Calculated properties

## Mn3FeB4 [#6]
GGA-PBEsol results
net spin moment: 0.9 μB/atom

## CaNd2Ni4Ga2 [#12]
r²SCAN results
net spin moment: 0.7 μB/atom

## Sn2NiF6 [#147], (10-10) facet, 10.1 Å thin film
HSE03 results
net spin moment: 0.2 μB/atom

## FeSb2O6 [#136], (100) facet, 7.0 Å thin film
N12 results
net spin moment: 0.5 μB/atom

## Ir2MnTe6, film, in (010) orientation,, ≈8-Å-thick layer with the outermost Ir substituted by Rh, indices in the ordered crystal's lattice basis
GGA-PBEsol results
net spin moment: 0.3 μB/atom

## Co2IrCu2Al3 [#25]
GGA-PBEsol results
net spin moment: 0.1 μB/atom

## MgNi5 [#65]
SOGGA results
net spin moment: 0.3 μB/atom

## Pt4NiAu [P4/mmm], (101) surface, 10.7 Å film
GGA-PBEsol results
net spin moment: 0.3 μB/atom

## Ir3Co5 [I-4m2]
GGA-PBEsol results
net spin moment: 0.8 μB/atom

## Mo2Ru3Ni [P-6m2], (11-20) surface, 5.4 Å film
r²SCAN results
net spin moment: 0.3 μB/atom

## RhCo2Ni [#139]
LDA results
net spin moment: 1.2 μB/atom

## Co2Ni2Cu3 [#166], (0001) facet, 14.3 Å thin film
GGA-PBEsol results
net spin moment: 0.7 μB/atom

## Fe6Pt5Ni [#71], (001) facet, 5.6 Å thin film
GGA-PBEsol results
net spin moment: 1.7 μB/atom

## Cr2Co5Ir [#139]
BLYP results
net spin moment: 0.1 μB/atom

## RuIr3Co [C2/m], (001) surface, 10.1 Å film
r²SCAN results
remark: doubtful
net spin moment: 0.3 μB/atom

## FeCoPt3Ni4 [#8]
LDA results
net spin moment: 0.9 μB/atom

## MnNiSn [#194], (11-20) facet, 4.3 Å thin film
HSE06 results
net spin moment: 1.7 μB/atom

## Fe2Sb3 [#167], (10-11) facet, 10.4 Å thin film
GGA-PBEsol results
net spin moment: 0.4 μB/atom

## FeIr2Pt, film, in (100) orientation,, about 8 Å thick, with cobalt in place of the outermost iron
r²SCAN results
net spin moment: 0.8 μB/atom

## PtPdNi2 [#160], (11-20) facet, 4.0 Å thin film
r²SCAN results
net spin moment: 0.7 μB/atom

## Fe2Co3Ge [#164], (10-10) facet, 13.8 Å thin film
HSE06 results
net spin moment: 1.8 μB/atom

## Pd3Ni [#139], (100) facet, 7.6 Å thin film
GGA-PBEsol results
net spin moment: 0.5 μB/atom

## BaSrUNiO6 [F-43m]
HSE06 results
net spin moment: 0.2 μB/atom

## CoPt5 [#123], (110) facet, 7.7 Å thin film
GGA-PBEsol results
net spin moment: 0.5 μB/atom

## Ti8Mn2CoRh5 [I4/mmm]
GGA-PBEsol results
remark: doubtful
net spin moment: 0.1 μB/atom

## Co3OsGa [#8]
PBEsol+SOC results
net spin moment: 0.1 μB/atom

## YVGe [#129], (100) facet, 5.8 Å thin film
LDA results
net spin moment: 0.0 μB/atom

## CrFe3Sb4 [#164], (10-10) facet, 10.2 Å thin film
HSEsol results
net spin moment: 1.4 μB/atom

## MnNi5, film, in (10-10) orientation,, thickness ≈ 7 Å, indexed as {11-20} in the underlying hexagonal cell, Pt substituted for the outermost Ni
vdW-DF-cx results
net spin moment: 0.9 μB/atom

## MnBiS2Cl [#62], (010) facet, 5.7 Å thin film
GGA-PBEsol results
remark: not the ground state
net spin moment: 1.0 μB/atom

## YCuMnTe3 [#63], free-standing 2D crystal, 2 monolayers
rVV10 results
net spin moment: 0.8 μB/atom

## CrZn4 [#87]
HSE06 results
net spin moment: 0.8 μB/atom